Computed values

| Compound | Space group | System | Method | Remark | Result |
|---|---|---|---|---|---|
| bare Ir(111) | - | O atom (bonded to 3 Ir of the surface) of the adsorbed product of the step MoO2Cl2 → MoOCl2* + O*, coverage 0.98 per nm² | r²SCAN ΔSCF on r²SCAN+rVV10 geometries | its lab check passed, but had no case like this; the product may have lower forms | O 1s binding energy (referenced to the Fermi level, calibrated to one measured line) 530.10 eV |
| amorphous SiO2 with 4.1 F per nm² | - | O atom (bonded to O and Si of the surface) of adsorbed atomic O, coverage 0.69 per nm² | HSE06 ΔSCF on r²SCAN+rVV10 geometries | its lab check passed, but had no case like this; one small patch, and a learned potential made the glass; the surface is metastable, as it has a lower form; a bond of the surface opens; less sure, as electrons probably drifted into a level that the hole pulls down | E<sub>B</sub>(O 1s) (adsorbate-free surface E<sub>vac</sub> = 0, calibrated to one experimental line) 539.85 eV; O 1s binding energy shift relative to the substrate peak 1.04 eV |
| α-gallium nitride | - | Be<sub>Ga</sub>–Be<sub>Ga</sub> pair, charge -1, Cs symmetry, local vibrational mode: the 5th highest of 9, in a phonon gap | DFT-r2SCAN | its lab check passed, but had no case like this | vibrational frequency in the harmonic approximation 475 1/cm |
| zincblende gallium antimonide | F-43m, No. 216 | Cu<sub>Ga</sub> defect, charge -2, no free-carrier scattering, 1e20 defects/cm³ | r²SCAN + T-matrix and Boltzmann transport | this method missed its lab check on dopants that give free carriers; the defect's scattering is probably a little low | lattice thermal conductivity at 300 K with defect scattering from force-constant changes only 29.9 W/m-K |
| N vacancy with added H near the interface of h-BN on monolayer MoS<sub>2</sub> | - | 1.8 Å into the h-BN from interface 1 | r²SCAN+rVV10 | one site in one model; its depth differs with its charge; this method missed its lab check | length of the B-H bond, charge 0 1.194 Å; ω<sub>e</sub> of the B-H stretch, charge state 0 2564 1/cm; anharmonic B–H stretch-mode frequency at charge state 0 2456 1/cm; harmonic B-D stretching-mode wavenumber in the 0 charge state 1889 1/cm; B-D stretch frequency including anharmonicity, defect charge 0 1831 1/cm |
| Si2N2O | Cmc21 | Sc on Si's site, net spin 2 μB at charge +1 and 1 μB at charge 0 | DFT-HSE06 | such energies were too low in their lab check | photon energy of vertical emission on electron capture at charge +1, if radiative 5.55 eV; vertical absorption energy for exciting a valence band electron to the defect at charge +1 1.04 eV |
| a-ZrO<sub>2</sub> on a-Al<sub>2</sub>O<sub>3</sub> | - | O vacancy (charge +1; spin moment 1 μB; 1.8 Å into the amorphous ZrO2 from the interface; nearest its centre are O at 2.0 Å, Zr at 2.2 Å and O at 2.3 Å) in a stack | PBEsol on HSE06 geometries | atoms' shifts narrowly missed their lab check; one small model of the interface | defect-induced O 1s BE shift without final-state effects (one atom 3.2 Å from the defect center, lower signed value of the 2 site types there) 0.05 eV; initial-state O 1s BE shift due to the defect for the atom with the higher of 2 distinct values 3.2 Å from its center 0.12 eV; initial-state shift in the 3d binding energy of one zirconium atom caused by the defect centered 3.4 Å away 0.15 eV; initial-state shift in the 3d binding energy of one zirconium atom caused by the defect centered 3.5 Å away 0.20 eV; initial-state shift in the 2p binding energy of one aluminum atom caused by the defect centered 3.6 Å away 0.40 eV |
| beta-silicon nitride | - | Hg<sub>Si</sub> defect, charge 0, spin 1, about Cs symmetry, nucleus: N with 2 Si at 1.65 to 1.67 Å and 1 Hg at 2.04 Å, 3.45 Å from the atom with the most spin, mean of 2 alike | DFT-HSE06 | - | ¹⁴N HFC principal value A<sub>ii</sub> (lowest in magnitude) 0.03 MHz; ¹⁴N principal hyperfine coupling constant (middle by magnitude) -0.27 MHz; A(¹⁴N) principal value (largest in magnitude) 6.48 MHz; part of the ¹⁴N hyperfine constant a<sub>iso</sub> due to core-electron spin polarization -2.19 MHz |